Computed values

Calculations on cubic BN (F-43m) with a 6.25% Se fraction on the N sublattice (5.3×10²¹ cm⁻³) (periodic neutral impurities, r2SCAN lattice of the undoped host) with r²SCAN (remark: the same calculation in HSE06 missed its lab check) yield a change from spin-orbit coupling in the optical effective mass (undoped host with as many electrons in rigid bands) of 0.0 %.
Calculations on InSb (F-43m) with Zn on 1.56% of the In sites (2.3×10²⁰ cm⁻³) (periodic array of neutral dopants, at the undoped r2SCAN+rVV10 lattice) with r²SCAN (remark: the same calculation in HSE06 missed its lab check) yield a change from spin-orbit coupling in the optical effective mass (undoped host with as many holes in rigid bands) of 20 %.
Calculations on BAs:Ge (F-43m, N_Ge = 5.7×10²⁰ cm⁻³, 1.56% of As sites) (periodic neutral impurities, r2SCAN lattice of the undoped host) with r²SCAN (remark: the same calculation in HSE06 missed its lab check) yield a change from spin-orbit coupling in the optical effective mass (undoped host with as many holes in rigid bands) of 14 %.